Within CCSD(T)-corrected RPA+rSE//r2SCAN+rVV10, EtOH adsorbed on Si(100)-(2×1), with one H on each dimer atom (adsorbed as the whole molecule, 0.85 per square nanometre) (remark: not checked against measurements) is found to have an adsorption energy (negative if bound) of -0.31 eV.

An O atom (bonded to Mo, and to Al of the surface) of intact adsorbed MoOCl4 on clean NiAl(110) surface (areal coverage of 1.08 per square nanometer) was studied in RPBE ΔSCF on r2SCAN+rVV10 geometries (remark: not checked against measurements; may be in another magnetic state; at best metastable, as a reacted form is lower), where its core-level O 1s binding-energy shift (relative to O bonded to Mo in gaseous MoOCl4, after adding the adsorbate-free surface's work function) equals -4.52 eV.

Within transition-state theory on r2SCAN+rVV10, the reaction Si3H8(g) → Si2H5* + SiH3* (dissociative adsorption) at the two atoms of one dimer (bare Ge and bare Ge) on otherwise hydrogen-terminated Ge(001) 2x1 surface (A = 2.56 nm² per surface cell) (remark: this method missed its lab check on barriers; one fragment hasn't reached its own site) is found to have a log10 of the rate of crossing the barrier in s⁻¹ (from the gas at 1 Torr, per free site, 300 °C) of 1.1, a log10 of the rate of crossing the barrier in s⁻¹ (from the gas at 1 Torr, per free site, 400 °C) of 0.9, a log10 of the rate of crossing the barrier in s⁻¹ (from the gas at 1 Torr, per free site, 500 °C) of 0.8, a log10 of the rate constant of crossing the barrier in s⁻¹ (from the adsorbed state, 300 °C) of 8.6, a log10 of the rate constant of crossing the barrier in s⁻¹ (from the adsorbed state, 400 °C) of 9.0 and a log10 of the rate constant of crossing the barrier in s⁻¹ (from the adsorbed state, 500 °C) of 9.4.

one W adatom at the A step of Ru(0001), the step with a square microfacet was studied in RPBE (remark: the same calculation in r2SCAN+rVV10 missed its lab check on metal adatoms; the adatom is metastable, as it's lower once it enters or rearranges the surface), where its adsorption energy at the step's foot, from the free atom (negative if bound) equals -7.190 eV.

Within PBE0-D3(BJ), the gas-phase reaction Si(SiH3)(OMe)3 → Si(SiH3)(OMe)2 + OMe (remark: not checked against measurements) is found to have a bond dissociation enthalpy at 298 K of 460.3 kJ/mol and a reaction entropy at 298 K and 1 bar of 180 J/(mol K).

the W/W via interface, bcc (110) on both sides, with 7 Cl atoms/nm² at the interface (bottom layer named first, in-plane close-packed directions parallel) was studied in PBEsol + Landauer transport (remark: the same calculation in r2SCAN missed its lab check on sharp joins of pure metals; an idealized interface; a lower structure may exist), where its specific resistance equals 1.40 fΩ m², its mean electron reflection probability equals 55.6 % and its Landauer conductance per area equals 0.3957 ×10¹⁵ S/m².

The Cl_{Se}-Cl_{Se} associate in 2H-tungsten diselenide (2H polytype, at the measured lattice, charge 0, atom: Se with 3 W at 2.52 to 2.55 Å and 1 Cl at 3.24 Å, 3.2 Å from the defect) was studied in HSE06 ΔSCF on r2SCAN geometries (remark: such values missed their lab check, which had only other elements), where its core-level Se 3d binding-energy shift (relative to the perfect crystal) equals 0.04 eV.

Within rev-vdW-DF2, Si3H8 adsorbed on the TiSi2 (131) facet terminated by silicon and titanium (C54 structure, a axis shortest, c axis longest) is found to have a shortest bond from adsorbate Si to surface Ti of 2.63 Å, a shortest bond from adsorbate Si to surface Si of 2.54 Å, a shortest bond from adsorbate H to surface Ti of 1.84 Å, a shortest bond from adsorbate H to surface Si of 1.70 Å, a longest Si-H bond length within the adsorbate of 1.68 Å and a longest Si-Si bond length within the adsorbate of 2.60 Å.

An O atom (bonded to 2 Ga and 2 Zn; 2.83 Å from the defect) at an O vacancy holding two H (charge 0; as two H on metals; the missing O was bonded to 2 Ga and 1 Zn; nearest metals Zn at 1.7 Å, Ga at 2.0 Å, Ga at 2.7 Å, Zn at 2.8 Å and Zn at 3.5 Å) in amorphous InGaZnO4 of low density (5.24 g/cm³) was studied in HSE06 on r2SCAN geometries (remark: such values missed their lab check; a learned potential made the glass; includes a lasting rearrangement of the glass), where its quadrupole coupling C_Q of ¹⁷O equals 2.57 MHz.

Within CCSD(T)//ωB97X-D3(BJ), the gas-phase dissociative electron attachment e⁻ + C2F3Cl → CF2CCl⁻ + F (parent molecule: chlorotrifluoroethylene) (remark: not checked against measurements) is found to have a thermochemical threshold energy at 0 K of 2.55 eV.

Within DFT-HSE06, a C dangling bond (backed by three Si, a C adatom over a second-layer C) near the interface of SiO2 on the polar faces of 4H-SiC (0.4 Å into the amorphous SiO2 from interface 1, the Si face (0001) of 4H-SiC against SiO2) (remark: one site in one model; this method missed its lab check; includes rebonding) is found to have a vertical level above valence band of 4H-SiC (charge 0 to +1) of 0.63 eV, a relaxation energy after the vertical transition (charge 0 to +1) of 1.86 eV and a mass-weighted displacement ΔQ between the charge states (+1/0) of 2.3 amu^½ Å.

interstitial H in amorphous In-Zn oxide (In:Zn = 5:1) (charge -1, with H bonded to In at 1.85 Å, In at 1.88 Å, and 2.62 Å from the nearest O) was studied in DFT-r2SCAN (remark: a learned potential made the glass; this method's wavenumbers just missed their lab check), where its highest harmonic wavenumber of H equals 1684 cm-1 and its Bader charge of H equals -0.46 e.

the gas-phase dissociative ionization e⁻ + IrCp(CO)(SMe2) → Ir(CO)(SMe2) + Cp⁺ + 2 e⁻ was studied in B2GP-PLYP-D3(BJ)//ωB97X-D3(BJ) (remark: not checked against measurements), where its thermochemical threshold energy at 0 K equals 12.00 eV.

F_{N} in boron nitride (BN) (F-43m) (Δμi = 0 for all elements, relative to the elemental phases) was studied in rev-vdW-DF2 with HSE06 band edges (remark: not checked against measurements), where its formation energy with Fermi level in mid gap equals 3.93 eV and its most stable charge with Fermi level in mid gap equals 2 e.

Within PBE0-D3(BJ)//ωB97X-D3(BJ), the reaction IrO2(g) + e⁻ → IrO⁺(g) + O(g) + 2e⁻ (remark: not checked against measurements; includes a large, rough spin-orbit shift) is found to have a thermochemical threshold energy at 0 K of 14.55 eV.

Ca_{Ga} in cubic gallium arsenide (defect charge of -1) was studied in DFT-PBEsol (remark: from a small supercell, whose images affect the defect strongly), where its distance from Ca to As (the 4 nearest As) equals 2.71 Å and its stretching force constant between Ca and As (the 4 nearest As) equals 5.9 eV/Å².

the reaction AlCpCl* → Al(Cp)* + Cl* on Al-terminated Al3Ta(110) was studied in RPBE//rev-vdW-DF2 (remark: this method puts whole depositions too far uphill), where its reaction energy (each species adsorbed separately) equals 0.33 eV.

The reaction Co(acac)2* → Co vacancy + Co(acac)2(g) at a top Co atom (originally bonded to 5 Cl) on CoCl2 (10-14) surface (surface area of 1.49 nm² per cell) was studied in RPBE//r2SCAN+rVV10 (remark: not checked against measurements; another spin state is close in energy; its electronic state is in doubt), where its desorption energy of the etch product equals -1.20 eV.

Within DFT-PBEsol, randomly located hydrogen interstitial defects (H_i) in cobalt monosilicide (CoSi) (P2_13) (defect-to-lattice-site ratio 12.0:100) is found to have a typical distance from H to the nearest H of 2.88 Å, a typical distance from H to the nearest Co of 1.65 Å, a typical distance from H to the nearest Si of 2.07 Å, a typical distance from Co to the nearest Co of 2.71 Å, a typical distance from Co to the nearest Si of 2.31 Å and a typical distance from Si to the nearest Si of 2.66 Å.

Ti(CH3CH(CH2)CH3)I3* → TiI3* + CH3CH(CH2)CH3* on the Al-terminated γ-TiAl(110) surface was studied in rev-vdW-DF2 (remark: this method missed its lab check), where its activation barrier from the adsorbed reactant equals 0.36 eV.

The Va_{N}-O_{N} associate in sinoite (disilicon dinitride oxide) (charge +1, spin 1/2, about C1 symmetry, nucleus: Si with 1 O at 1.62 Å and 3 N at 1.71 to 1.73 Å, 3.0 Å from the atom with the most spin) was studied in DFT-HSE06 (remark: this charge is never the stable one; the isotropic part lacks core polarization), where its principal ²⁹Si hyperfine value (smallest in size) equals -17.6 MHz, its principal ²⁹Si hyperfine value (middle in size) equals -17.7 MHz and its principal ²⁹Si hyperfine value (largest in size) equals -22.5 MHz.

The reaction CH3* + H* → CH4(g) (recombinative desorption) at the two atoms of one dimer (Ge-CH3 and Ge-H) on Si(001)-(2×1), bare except at the reaction site (A = 2.36 nm² per surface cell) was studied in r2SCAN+rVV10 (remark: not checked against measurements; other bonds change too; the surface rearranged as it relaxed), where its reaction energy (to the separated products) equals 0.99 eV, its reaction energy (to the adsorbed products, before desorption) equals 0.79 eV and its desorption energy of the gaseous product equals 0.20 eV.

Within ωB97M-V//ωB97X-D3(BJ), the gas-phase dissociation NbS2⁻ → NbS⁻ + S (remark: not checked against measurements; a ground state's spin is unsure; spin-contaminated) is found to have a dissociation energy at 0 K of 5.83 eV.

2-atom Pt cluster on the TiN(111) surface terminated with a monolayer of NH substituting for the next N layer (best structure from the search, no reaction with the substrate) was studied in DFT-PBEsol (remark: the same calculation in r2SCAN+rVV10 missed its lab check; rests on an intact structure that is metastable against reacting with the surface; an idealized termination), where its binding energy per atom against isolated adatoms (positive if bound) equals 0.66 eV, its energy to detach one atom as an isolated adatom equals 1.33 eV and its energy per atom relative to the bulk metal equals 3.10 eV.